Calculated properties

With HSE06 on r2SCAN geometries, we obtain for an O atom (bonded to 3 Ga; 3.66 Å from the defect) at an O vacancy (charge 0; the missing O was bonded to 3 Ga; nearest metals Ga at 1.4 Å, Ga at 1.6 Å, Ga at 2.8 Å, Ga at 3.2 Å and Ga at 3.4 Å) in amorphous indium-gallium oxide (1:5 In:Ga) (remark: such values missed their lab check; a learned potential made the glass) a quadrupole coupling C_Q of ¹⁷O of 6.03 MHz.
Calculations on an O atom (bonded to 3 Ga at 1.86 to 1.96 Å) (the 2nd highest in coupling of 3 such) in amorphous gallium-zinc oxide (5:1 Ga:Zn) (pristine, quenched model 8) with LAK on r2SCAN geometries (remark: such values missed their lab check; a learned potential made the glass) yield a quadrupole coupling C_Q of ¹⁷O of 5.54 MHz.
With LAK on r2SCAN geometries, we obtain for an O atom (bonded to 3 In and 1 Zn at 1.96 to 2.50 Å) in amorphous indium gallium zinc oxide with an atomic ratio of In:Ga:Zn = 2:1:2 (pristine, quenched model 7) (remark: such values missed their lab check; a learned potential made the glass; the sign means little, as η is near 1) a quadrupole coupling C_Q of ¹⁷O of -1.14 MHz.
Calculations on an O atom (bonded to 2 In and 1 Zn; 3.94 Å from the defect) at an O vacancy (charge +2; the missing O was bonded to 4 Zn; nearest metals Zn at 2.3 Å, Zn at 2.4 Å, Zn at 2.4 Å, Zn at 3.3 Å and Zn at 3.4 Å) in non-crystalline InGaZnO4 with LAK on r2SCAN geometries (remark: such values missed their lab check; a learned potential made the glass) yield a quadrupole coupling C_Q of ¹⁷O of 2.24 MHz.
Calculations on an O atom (bonded to 3 In; 3.43 Å from the defect) at an O vacancy holding two H (charge +2; as one H on metal and a hydroxyl; the missing O was bonded to 2 In, 1 Ga and 1 Zn; nearest metals In at 2.2 Å, Zn at 2.2 Å, In at 2.3 Å, Ga at 2.3 Å and In at 3.4 Å) in amorphous indium gallium zinc oxide with an atomic ratio of In:Ga:Zn = 5:1:3 with DFT-r2SCAN (remark: such values missed their lab check; a learned potential made the glass) yield a quadrupole coupling C_Q of ¹⁷O of 4.17 MHz and a field-gradient asymmetry η of 0.27.
Calculations on an O atom (bonded to 1 In and 2 Ga; 3.99 Å from the defect) at interstitial H (charge -1; as a hydroxyl; nearest metals Ga at 2.4 Å, Ga at 2.4 Å, In at 2.8 Å, Ga at 2.9 Å and Ga at 3.0 Å) in amorphous indium gallium zinc oxide with an atomic ratio of In:Ga:Zn = 1:2:1 with LAK on r2SCAN geometries (remark: such values missed their lab check; a learned potential made the glass; it may ionize in a larger cell; metals trap two of the electrons, and in HSE06 such forms are almost never as stable as charge +1; includes a lasting rearrangement of the glass) yield a quadrupole coupling C_Q of ¹⁷O of 4.82 MHz.
With DFT-r2SCAN, we obtain for an O atom (bonded to 2 In and 2 Zn; 2.60 Å from the defect) at an O vacancy (charge +2; the missing O was bonded to 2 In and 2 Zn; nearest metals Zn at 2.2 Å, In at 2.5 Å, In at 2.6 Å, Zn at 2.7 Å and Zn at 3.1 Å) in amorphous In-Zn oxide (In:Zn = 1:2) (remark: such values missed their lab check; a learned potential made the glass) a quadrupole coupling C_Q of ¹⁷O of -2.59 MHz and a field-gradient asymmetry η of 0.64.
With HSE06 on r2SCAN geometries, we obtain for an O atom (bonded to 1 In and 3 Zn; 3.51 Å from the defect) at an O vacancy holding one H (charge -1; as H on metal; the missing O was bonded to 1 In and 3 Zn; nearest metals Zn at 1.9 Å, Zn at 2.0 Å, Zn at 2.1 Å, In at 2.2 Å and Zn at 3.1 Å) in amorphous indium-zinc oxide (1:3 In:Zn) (remark: such values missed their lab check; a learned potential made the glass; it may ionize in a larger cell; metals trap two of the electrons, and in HSE06 such forms are almost never as stable as charge +1) a quadrupole coupling C_Q of ¹⁷O of -2.05 MHz.
Calculations on an O atom (bonded to 4 Zn; 3.95 Å from the defect) at an O vacancy (charge +2; the missing O was bonded to 2 In and 2 Zn; nearest metals Zn at 2.3 Å, Zn at 2.4 Å, In at 2.4 Å, In at 2.7 Å and Zn at 2.9 Å) in amorphous indium-zinc oxide (1:5 In:Zn) with HSE06 on r2SCAN geometries (remark: such values missed their lab check; a learned potential made the glass) yield a quadrupole coupling C_Q of ¹⁷O of -1.98 MHz.
Calculations on an O atom (bonded to 2 In and 1 Ga at 1.88 to 2.14 Å) in amorphous indium gallium zinc oxide with an atomic ratio of In:Ga:Zn = 2:3:1 (pristine, quenched model 5) with r2SCAN with semicore states (remark: such values missed their lab check; a learned potential made the glass) yield a quadrupole coupling C_Q of ¹⁷O of 5.27 MHz.
Calculations on an O atom (bonded to 1 In and 2 Ga; to 1 In and 3 Ga without the defect; 3.33 Å from the defect) at an O vacancy holding one H (charge -1; as H on metal; the missing O was bonded to 2 In and 1 Ga; nearest metals In at 1.6 Å, Ga at 1.8 Å, In at 2.5 Å, Ga at 3.1 Å and Ga at 3.3 Å) in amorphous indium-gallium oxide (1:2 In:Ga) with DFT-r2SCAN (remark: such values missed their lab check; a learned potential made the glass; metals trap two of the electrons, and in HSE06 such forms are almost never as stable as charge +1) yield a quadrupole coupling C_Q of ¹⁷O of 3.39 MHz and a field-gradient asymmetry η of 0.80.
Calculations on an O atom (bonded to 1 In and 2 Ga; 3.31 Å from the defect) at an O vacancy (charge 0; the missing O was bonded to 3 Ga; nearest metals Ga at 1.4 Å, Ga at 1.7 Å, Ga at 2.4 Å, Ga at 3.5 Å and In at 3.6 Å) in amorphous indium gallium zinc oxide with an atomic ratio of In:Ga:Zn = 1:4:1 with HSE06 on r2SCAN geometries (remark: such values missed their lab check; a learned potential made the glass) yield a quadrupole coupling C_Q of ¹⁷O of 5.63 MHz.